Within r²SCAN+rVV10, the (11-23) facet of trigonal Mg8Bi2Te5 (P3m1) is found to have a surface energy of 0.56 J/m2.
monoclinic Cu3V5Nb2 (P2_1/m) was studied in r²SCAN, where its theoretical band gap equals 0.00 eV.
Zr2As2Te (P4/nmm) was studied in r²SCAN+rVV10, where its magnetic moment equals 0.00 μB/atom.
AlB2-type TiB2 was studied in r²SCAN, where its shear modulus equals 266.4 GPa and its Young's modulus equals 596 GPa. Measurements on TiB2 (P6/mmm) find a shear modulus of 241 GPa (ceramic, ultrasonic velocity) and a Young's modulus of 530 GPa (ceramic, 298 K, approximate, sonic velocity).
hexagonal CaNaAs (P-62m) was studied in r²SCAN, where its volume equals 24.2 Å³/atom.
Within r²SCAN, the (11-22) surface of LaCoNiIr3 (P-6m2) is found to have a surface energy of 2.23 J/m2.
Within r²SCAN+U, cubic CrFe3O6 (Ia-3) is found to have a gain of a non-collinear order over the lowest collinear one of 4.9 meV per magnetic atom, a gain of a non-collinear order with the crystal held of 6.8 meV per magnetic atom, a gain of a non-coplanar order over the lowest flat or collinear one of 1.5 meV per magnetic atom, a gain of the lowest order found, collinear or not, over the try's own of 4.9 meV per magnetic atom, an angle between the nearest spins that lie on no one line of 144 ° and a net moment per magnetic atom with spins free to turn of 0.00 μB.
The (111) facet of orthorhombic RbPO3 (Cmcm) was studied in r²SCAN (remark: perhaps lowered by a distortion), where its surface energy equals 0.10 J/m2.
Within r²SCAN+rVV10, monoclinic Zn3HgSe3S (Cm) is found to have a bulk modulus of 67 GPa.
Within the study of adsorption in the RPA (on RPBE's orbitals and r²SCAN's structures), the (100) surface of rock-salt LiBr (Fm-3m) (sites: 1) is found to have an adsorption energy of H2O in the RPA of -0.51 eV.
Within r²SCAN+U, monoclinic LiCrB2O6H2 (C2/c) is found to have a bulk modulus of 132 GPa.
Within r²SCAN+U, NiZrO3 (Pnma) is found to have a density of 6.27 g/cm³.